First-principles data

Compound, Space group, Method, Remark, Result
ordered VMn2Ge0.5Si0.5, "I4mm, no. 107", r²SCAN+rVV10, doubtful, magnetization M 0.25 μB per atom
RbTaBr3, P63/mmc, PET-OMat-S (machine-learned potential), -, minimum optical phonon frequency ω_min at the Γ point (imaginary modes negative) -132.9 cm^-1